Simulation summary

With LDA, we obtain for monoclinic AuP$_2$SbSe$_6$ (space group #5) (remark: doubtful: it includes the strain energy of another functional's geometry) a formation energy per atom of -0.01 eV/atom.

Calculations on a 2D sheet of TaWTe$_4$ with PBEsol yield a formation energy per atom of -0.18 eV/atom.

Calculations on monoclinic Ti$_2$IrPdSi$_4$ (space group #6) with PET-OMat-S (machine-learned potential) yield a formation energy per atom of -0.51 eV/atom.

With MACE-MPA-0 (machine-learned potential), we obtain for trigonal Sc$_2$BN$_3$ (space group #164) a formation energy per atom of -0.82 eV/atom.

With LDA, we obtain for hexagonal MoNb$_5$N$_6$ (space group #187) (remark: doubtful: it includes the strain energy of another functional's geometry) a formation energy per atom of -1.37 eV/atom.

Calculations on rhombohedral Ru$_2$CoIrSi$_8$ (space group #160) with SevenNet-l3i5 (machine-learned potential) yield a formation energy per atom of -0.44 eV/atom.

With WC, we obtain for BaTiSe3 (space group Amm2) a formation energy per atom of -1.46 eV/atom.

Calculations on trigonal AlBSb$_2$ (space group #156) with r²SCAN+rVV10 yield a formation energy per atom of 0.26 eV/atom.

With WC, we obtain for In2PSb (space group P3m1) a formation energy per atom of -0.07 eV/atom.

With SevenNet-0 (machine-learned potential), we obtain for monoclinic TaPtTe$_4$ (space group #10) (remark: doubtful: it includes the strain energy of another functional's geometry) a formation energy per atom of -0.35 eV/atom.

Calculations on tetragonal Pb$_2$TiNbO$_6$ (space group #123) with SevenNet-0 (machine-learned potential) yield a formation energy per atom of -2.15 eV/atom.

With PBE+D3(BJ), we obtain for Ti2S3Se (space group P3m1) a formation energy per atom of -1.21 eV/atom.

With LDA, we obtain for monoclinic In$_3$V$_3$N$_8$ (space group #6) (remark: doubtful: it includes the strain energy of another functional's geometry) a formation energy per atom of -0.47 eV/atom.

Calculations on hexagonal La$_8$S (space group #189) with PBEsol yield a formation energy per atom of -0.39 eV/atom.

With r²SCAN+D3(BJ), we obtain for monoclinic CsRbGe$_2$Br$_6$ (space group #6) (remark: doubtful: it includes the strain energy of another functional's geometry) a formation energy per atom of -1.38 eV/atom.

With PBE, we obtain for tetragonal NbTiCr$_2$N$_2$ (space group #99) a formation energy per atom of -0.96 eV/atom.